First-principles data

Within r2SCAN meta-GGA, self-trapped holes (a peroxide at charge +2) in amorphous In-Ga-Zn oxide (In:Ga:Zn = 2:1:3) (on atoms within a few Å of an O site at the top of the valence band, originally bonded to Zn at 1.89 Å, Zn at 1.92 Å, Zn at 1.96 Å, In at 2.11 Å) (remark: a learned potential made the glass; not checked against measurements, and a related check on crystals missed; a single hole may be bound too weakly; one site in one model; the holes would rather be in the valence band) is found to have a correlation energy U including structural relaxation of -0.22 eV. Within HSE06 (relaxed in HSE06), O_i in a-In-Ga-Zn-O (In:Ga:Zn = 2:1:2) (at a site where it rests at charge 0 as a peroxide ion, with O bonded to Zn at 2.00 Å, In at 2.14 Å, and O bonded to Zn at 1.93 Å, In at 2.27 Å) (remark: a learned potential made the glass; not checked against measurements, and a related check on crystals missed; one site in one model) is found to have a correlation energy U including structural relaxation of -0.88 eV. interstitial O near the interface of amorphous SiO2 on amorphous InGaZnO4 (1.1 Å into the amorphous InGaZnO4 from interface 2, bonded to 3 In at charge +2, bonded to 1 Ga + 2 Zn at charge -2) was studied in HSE06 hybrid DFT (remark: one site in one model; the defect moves or rebonds away from this site; not converged with the cell's size; this method missed its lab check), where its effective U for charge state +1 equals 0.50 eV and its effective U for charge state -1 equals -0.30 eV. Within HSE06 hybrid DFT, O_i in a-In-Ga-Zn-O (In:Ga:Zn = 2:3:1) (at a site where it rests at charge 0 as a peroxide ion, with O bonded to Ga at 1.93 Å, Ga at 1.96 Å, and O bonded to Ga at 2.00 Å, Ga at 2.07 Å) (remark: a learned potential made the glass; not checked against measurements, and a related check on crystals missed; a single hole may be bound too weakly; one site in one model; includes a lasting rearrangement of the glass) is found to have a correlation energy U including structural relaxation of -1.11 eV.